First-principles data

crystal  system  method  remark  result
a Si dangling bond (backed by two C and one N) near the interface of nitrided SiO2 on 4H-SiC(11-20)  0.6 Å into the 4H-SiC from interface 1, total charge 0, reaction: Si• + H2O → Si-OH + H  LC-ωPBE  one path at one site in one model; the bonds that change differ from those named; not checked against measurements  reverse activation energy 1.32 eV
otherwise H-covered Si(001)-2×1  reaction GeCl3* + H* → GeCl2* + HCl(g) (elimination from an adsorbed fragment; the group's Cl leaves with the other site's H) at neighbouring atoms of two dimers in one row (Ge-GeCl3 and Ge-H), 2.36 nm² cell  rev-vdW-DF2//r²SCAN+rVV10  not checked against measurements; its electronic state is in doubt; the path's product lies well above the lowest  reverse activation energy relative to the adsorbed products -0.04 eV
H-terminated 4H-SiC(000-1) (one H per surface C atom)  etch step (*Si)3CH + NF2(g) → (*Si)3C• + NHF2(g) (NF2• taking H), 0.98 nm² surface cell  HSE06-D3(BJ)//r²SCAN+rVV10 with a ωB97M-V cluster correction  r2SCAN+rVV10 missed its lab check on barriers; on the hexagonally stacked one of this polytype's two terraces; semilocal DFT tends to lower or remove radicals' barriers; the product is barely a minimum  reverse activation energy relative to the adsorbed products 0.15 eV
diamond(111), with one H on each top C atom  etch step (*C)2CH2 + H(g) → (*C)CH3 + *C• (H• breaking the C-C back bond; once the site has reacted with 1 H2), 0.88 nm² cell  HSE06-D3(BJ)//r²SCAN+rVV10  this method missed its lab check on barriers; its electronic state is in doubt; semilocal DFT tends to lower or remove radicals' barriers  reverse activation energy 2.28 eV
adsorbate-free GaN(10-10)  etch step PF3(g) → F (on 1 Ga) + PF2 (on 1 Ga and 1 N), with the surface's Ga-N formed, and Ga-N parted (PF3 breaking its P-F bond), 0.99 nm² surface cell  HSE06-D3(BJ)//r²SCAN+rVV10  not checked against measurements; the path starts from an adduct; the saddle covers only a later part of the step; the saddle covers only part of the step  reverse activation energy 1.52 eV
bare α-quartz SiO2(0001), closed by siloxane bridges  reaction GaMe3 → GaMe2* + Me* (dissociative adsorption), 1.44 nm² cell  RPBE//r²SCAN+rVV10  r2SCAN+rVV10 missed its lab check on barriers; another bond may react more easily; may be largely strain  reverse activation energy 0.14 eV
F/NH-terminated a-Si₃N₄ (4.3 F/nm², 4.3 NH/nm²)  etch step ClF3(g) → ClF2 (on a further N) + F (on the site's own Si), with none of the surface's bonds parted (the first reaction of ClF3 near the Si-N back bond of (*N)SiF3; once the site has reacted with 2 HF), initial-state d(Si–F) = 1.57, 1.58, 1.58 Å, d(Si–N) = 1.67 Å, 1.16 nm² surface cell  rev-vdW-DF2//r²SCAN+rVV10  r2SCAN+rVV10 missed its lab check on barriers; another bond may react more easily; its edge-sharing tetrahedra may be unusually reactive; one patch of a glass that a learned potential made; one site of one small amorphous model; the product is barely a minimum; the surface is metastable, as it has a lower form  reverse activation energy -0.02 eV
Ge(100)-(2×1), with one Br on each dimer atom  etch step F(g) → F (on its neighbour Ge), with none of the surface's bonds parted (the first reaction of F• near the Ge-Ge back bond of (*Ge)2GeBr2; once the site has reacted with 1 Br2), 1.28 nm² cell  HSE06-D3(BJ)//r²SCAN+rVV10  this method missed its lab check on barriers; a barrierless path may exist; another bond may react more easily; includes the strain of a crowded layer; its electronic state is in doubt; one ligand starts as a bridge to another atom; semilocal DFT tends to lower or remove radicals' barriers; the etchant has already bound at the start; the saddle covers only part of the step; the saddle may be that of another motion  reverse activation energy 0.21 eV
adsorbate-free GaSb(110)  etch step *Ga + *SbH2 + HBr(g) → *Ga-Br + SbH3(g) (HBr turning SbH2 into SbH3; once the site has reacted with 2 HBr), 1.58 nm² surface cell  rev-vdW-DF2//r²SCAN+rVV10  not checked against measurements; a higher saddle may lie on the way; the barrier may be largely the molecule's release from another site; the saddle covers only a later part of the step; the saddle covers only part of the step  reverse activation energy relative to the adsorbed products 0.26 eV
Ta(110) with 0.8 F per nm² on its terrace  etch step *TaF3 + *F → TaF4(g) (the Ta is an adatom, and takes F from the terrace), 1.23 nm² cell  r²SCAN+rVV10  not checked against measurements; a higher saddle may lie on the way  reverse activation energy from the adsorbed products 0.73 eV
clean Si(001)-(2×1) under −1.5% biaxial strain  reaction Bi (second layer) + Si (top layer) → Bi (top layer) + Si (second layer) (direct exchange between the top two layers; the two bonded atoms swap places directly, with no adatom or vacancy to help), 2.29 nm² surface cell  RPBE//r²SCAN+rVV10  not checked against measurements  backward barrier, largest climb from a minimum to a saddle 1.75 eV
H-terminated Si(100)-(2×1) (one H per dimer atom)  etch step (*Si)2(*SiH)Si• + IF5(g) → (*Si)2(*SiH)SiF + IF4(g) (the dangling bond taking F from IF5), 1.18 nm² surface cell  RPBE//r²SCAN+rVV10  r2SCAN+rVV10 missed its lab check on barriers; other bonds change too; semilocal DFT tends to lower or remove radicals' barriers  reverse activation energy relative to the adsorbed products 2.71 eV; ΔE_overall (maximum of later-state minus earlier-state energy, incl. desorption) 0.69 eV
Si dangling bond backed by two O and one Si near the SiO₂/Si(001) interface (model 2)  0.9 Å into the amorphous SiO2 from interface 1, total charge +1, reaction: Si-H → bare Si + H on a nearby anion  HISS  one path at one site in one model; the same calculation in HSE06 missed its lab check  reverse activation energy 0.24 eV
O vacancy in the interface region of GeO₂ on Ge(001), model 2  1.5 Å into the Ge from interface 1, total charge +1, reaction: Ge-H-Ge → Ge-Ge + H on a nearby anion  HSE06 hybrid DFT  one path at one site in one model; the products have a lower arrangement; not checked against measurements  reverse activation energy 1.54 eV; reaction energy -0.69 eV
W(110) + 0.9 F nm⁻² (terrace)  etch step *WF5 + *F → WF6(g) (the W is an adatom, and takes F from the terrace), 1.13 nm² surface cell  RPBE//r²SCAN+rVV10  not checked against measurements; a higher saddle may lie on the way; its electronic state is in doubt; the path was followed in a higher electronic state; the saddle may be that of another motion  reverse activation energy from the adsorbed products 0.50 eV
wurtzite ZnO(0001) surface bearing 5.6 bridging OH groups per nm²  etch step *Zn + *OH + HF(g) + HF(g) → *Zn-F + HF(g) + H2O(g) (HF turning OH into H2O, with a second HF as the proton's relay), 1.08 nm² surface cell  HSE06-D3(BJ)//r²SCAN+rVV10  not checked against measurements; a higher saddle may lie on the way; the polar slab has an unscreened field; the product is barely a minimum; the saddle covers only a later part of the step; the saddle covers only part of the step  reverse activation energy relative to the adsorbed products 0.02 eV